the gas-phase dissociative ionization e⁻ + AlF2Cl → AlF2 + Cl⁺ + 2 e⁻
functional: ωB97M-V//ωB97X-D3(BJ)
remark: not checked against measurements
thermochemical threshold energy at 0 K: 18.03 eV